Simulation summary

With DFT (PBEsol), we obtain for a (010)-oriented ordered Zr0.5Ti0.5C surface [Pmmn] (4.6-Å-thick slab) an E_vac − EF of 3.36 eV.

Calculations on cadmium replacing aluminum (Cd_Al) (site 1 of 2) in ordered Sc0.2In0.4Al0.4N [R3m] (Cd doping level: 25%) with DFT (PBEsol) (remark: doubtful: the moment doesn't fit the electron count, so bands are partly filled on this k-mesh) yield a M_tot per cell of 0.646 Bohr magnetons and a maximum atom-resolved spin moment of 0.401 Bohr magnetons.

With DFT (PBE), we obtain for a neutral Ir-on-Ti antisite in A15 Ti3Ir [Pm-3n] (32-atom cell) a D(E) averaged from about 0.4 eV below to about 0.4 eV above EF of 1.216 states/eV per atom.

Calculations on MoTiN2 [P-6m2] with DFT (PBE) (remark: doubtful: it includes the strain energy of another functional's geometry) yield a formation enthalpy of -1.22 eV atom⁻¹.

With DFT (r2SCAN), we obtain for a (110)-oriented AlCuCoTi surface [Pmm2] (8.7-Å-thick slab) a D(E) averaged from about 0.2 eV below to about 0.2 eV above EF of 0.925 states/eV per atom.

With DFT (PBEsol), we obtain for a (11-20)-oriented AlGaNAs surface [P3m1] (3.6-Å-thick slab) a surface energy per unit area of 0.19 J m⁻².

Calculations on a (11-20)-oriented AlCo surface [R-3m] (9.4-Å-thick slab) with vdW-DF-cx yield a D(E) averaged from about 0.2 eV below to about 0.2 eV above EF of 0.979 states/eV per atom, a DOS spin polarization near EF of -39.07 % and a maximum atom-resolved spin moment of 1.017 Bohr magnetons.

Calculations on a (11-20)-oriented YAlO3 surface [P3m1] (9.9-Å-thick slab) with HSE06@PBE yield a valence band maximum below the vacuum level of 5.90 eV.

With DFT (r2SCAN), we obtain for Nb2VTaO10 [P1] a calculated bandgap of 1.94 eV.

With DFT (LDA), we obtain for the (001) surface of monoclinic ZrO2 [P21/c] (5.2 Å film) a valence band maximum below the vacuum level of 7.49 eV.

With PET-OMAD-S (machine-learned potential), we obtain for a neutral Sc-on-Al antisite in ScAlN2 [P3m1] (36-atom cell, from the pure elements) an E_form of -1.04 eV.

Calculations on tin replacing indium (Sn_In) in InSb [I-4m2] (25% Sn doping, +1% biaxial strain in the (001) plane) with DFT (PBE) yield a calculated occupied-unoccupied gap of 0.000 eV.

Calculations on AlB3N4 [P-43m] with DFT (PBE) yield a ⟨ε∞⟩ of 4.699, a long-wavelength refractive index n∞ averaged over polarisation directions of 2.168 and a refractive index difference ne − no of 0.000.

Calculations on Sn2VNbO8 [Immm] with DFT (PBEsol) yield a D(E) averaged from about 0.4 eV below to about 0.4 eV above EF of 0.269 states/eV per atom, a DOS spin polarization near EF of 69.87 % and a maximum atom-resolved spin moment of 1.680 Bohr magnetons.

With DFT (PBEsol), we obtain for a (001) film of PdAu (about 12 Å thick ({111} on the underlying cubic axes), with Ag for the outermost Pd) a mean distance to the closest neighbouring atom of 2.792 Å, a distance between the outermost atomic planes of 9.390 Å and a substituent–host NN distance in the slab of 2.798 Å.

With PW91, we obtain for Ge2BiSb3Te8 [Cm] (remark: doubtful: it includes the strain energy of another functional's geometry) a formation enthalpy of -0.03 eV atom⁻¹.